DFT results

the gas-phase dissociative ionization e⁻ + HfF2(OH) → HfF2 + OH⁺ + 2 e⁻ / CCSD(T)//ωB97X-D3(BJ) (remark: not checked against measurements; the spin-orbit correction may lower a closed shell slightly too much) / reaction threshold energy from thermochemistry at 0 K 18.33 eV
gas-phase dissociative ionization e⁻ + Zr(OMe)4(NH3) → Zr(OMe)3(NH3) + OCH3⁺ (rearranged) + 2 e⁻ / r²SCAN-D4//ωB97X-D3(BJ) (remark: not checked against measurements) / reaction threshold energy from thermochemistry at 0 K 12.03 eV
gas-phase dissociative ionization e⁻ + MnMe(CO)4 → Mn(CO)4⁺ + CH3 + 2 e⁻ / ωB97M-V//ωB97X-D3(BJ) (remark: not checked against measurements; far from the other functionals; a ground state's spin is unsure) / reaction threshold energy from thermochemistry at 0 K 8.80 eV
the gas-phase dissociative electron attachment e⁻ + Fe(CO)(NO) → Fe(CO) + NO⁻ / CCSD(T)//ωB97X-D3(BJ) (remark: not checked against measurements; some of this molecule's thresholds have a large triples correction; a ground state's spin is unsure) / reaction threshold energy from thermochemistry at 0 K 2.30 eV
gas-phase ion-pair formation e⁻ + tBuSH → StBu⁺ (rearranged) + H⁻ + e⁻, parent molecule: tert-butanethiol / B2GP-PLYP-D3(BJ)//ωB97X-D3(BJ) (remark: not checked against measurements) / reaction threshold energy from thermochemistry at 0 K 9.46 eV
the gas-phase dissociative ionization e⁻ + PhCHO → Ph⁺ + HCO + 2 e⁻, parent molecule: benzaldehyde / r²SCAN-D4//ωB97X-D3(BJ) / reaction threshold energy from thermochemistry at 0 K 12.23 eV
ionizing collision of an electron with a free CuClBr molecule producing CuBr + Cl⁺ + 2e / PBE0-D3(BJ)//ωB97X-D3(BJ) (remark: not checked against measurements; the double hybrid and the other functionals disagree) / reaction threshold energy from thermochemistry at 0 K 15.73 eV
the gas-phase dissociative electron attachment e⁻ + IrHCl3 → IrCl3 + H⁻ / ωB97M-V//ωB97X-D3(BJ) (remark: not checked against measurements) / reaction threshold energy from thermochemistry at 0 K 1.85 eV
the gas-phase dissociative ionization e⁻ + Mo(cod)(CO) → Mo(cod) + CO⁺ + 2 e⁻, cod: 1,5-cyclooctadiene / PBE0-D3(BJ)//ωB97X-D3(BJ) (remark: not checked against measurements) / reaction threshold energy from thermochemistry at 0 K 15.58 eV
e + GeH(OH)3 → H + Ge(OH)3+ + 2e (dissociative ionization, gas phase) / CCSD(T)//ωB97X-D3(BJ) (remark: not checked against measurements) / reaction threshold energy from thermochemistry at 0 K 11.22 eV
loss of F⁻ from CHF2Br on gas-phase electron attachment to leave neutral CHFBr / CCSD(T)//ωB97X-D3(BJ) (remark: not checked against measurements) / reaction threshold energy from thermochemistry at 0 K 1.67 eV
the gas-phase dissociative electron attachment e⁻ + MoCl5(NHMe) → MoCl5 + NHMe⁻ / B2GP-PLYP-D3(BJ)//ωB97X-D3(BJ) (remark: not checked against measurements) / reaction threshold energy from thermochemistry at 0 K 1.54 eV
gas-phase dissociative ionization e⁻ + SnH2(NCMe) → SnH2⁺ (as loosely held pieces) + MeCN + 2 e⁻, NCMe: acetonitrile / PBE0-D3(BJ)//ωB97X-D3(BJ) (remark: not checked against measurements) / reaction threshold energy from thermochemistry at 0 K 8.38 eV
electron-impact fragmentation of SiF2ClI gas into the cation SiFClI⁺ and the atomic anion F⁻ / ωB97M-V//ωB97X-D3(BJ) (remark: not checked against measurements) / reaction threshold energy from thermochemistry at 0 K 11.03 eV
the gas-phase ion-pair formation e⁻ + Si(O)Me2 → Si(O)Me⁻ + CH3⁺ + e⁻ / CCSD(T)//ωB97X-D3(BJ) (remark: not checked against measurements) / reaction threshold energy from thermochemistry at 0 K 11.48 eV
the gas-phase dissociative ionization e⁻ + TaF(NH2) → Ta(NH2) + F⁺ + 2 e⁻ / ωB97M-V//ωB97X-D3(BJ) (remark: not checked against measurements; a ground state's spin is unsure) / reaction threshold energy from thermochemistry at 0 K 23.98 eV
gas-phase dissociative ionization e⁻ + PH(tBu) → PH⁺ + tBu + 2 e⁻ / PBE0-D3(BJ)//ωB97X-D3(BJ) (remark: not checked against measurements) / reaction threshold energy from thermochemistry at 0 K 12.73 eV
the gas-phase dissociative ionization e⁻ + W(PF3)2 → W(PF3)⁺ + PF3 + 2 e⁻ / ωB97M-V//ωB97X-D3(BJ) (remark: not checked against measurements) / reaction threshold energy from thermochemistry at 0 K 8.36 eV
the gas-phase dissociative ionization e⁻ + ZnCl(NEt2) → ZnCl + NEt2⁺ (rearranged) + 2 e⁻ / B2GP-PLYP-D3(BJ)//ωB97X-D3(BJ) (remark: not checked against measurements) / reaction threshold energy from thermochemistry at 0 K 8.06 eV
gas-phase dissociative ionization e⁻ + BiMe2 → BiMe + CH3⁺ + 2 e⁻ / B2GP-PLYP-D3(BJ)//ωB97X-D3(BJ) (remark: not checked against measurements) / reaction threshold energy from thermochemistry at 0 K 11.50 eV
electron-impact fragmentation of CF3Cl gas into the cation CF2Cl⁺ and the atomic anion F⁻ / PBE0-D3(BJ)//ωB97X-D3(BJ) (remark: not checked against measurements) / reaction threshold energy from thermochemistry at 0 K 10.41 eV
gas-phase dissociative electron attachment e⁻ + GaCl(NEtMe) → GaCl + NEtMe⁻ / B2GP-PLYP-D3(BJ)//ωB97X-D3(BJ) (remark: not checked against measurements) / reaction threshold energy from thermochemistry at 0 K 0.34 eV
the gas-phase dissociative electron attachment e⁻ + TaO2Br → TaO2⁻ + Br / B2GP-PLYP-D3(BJ)//ωB97X-D3(BJ) (remark: not checked against measurements) / reaction threshold energy from thermochemistry at 0 K 1.82 eV
e + HfF4(NH3) → F + HfF3(NH3)+ + 2e (dissociative ionization, gas phase) / ωB97M-V//ωB97X-D3(BJ) (remark: not checked against measurements) / reaction threshold energy from thermochemistry at 0 K 12.86 eV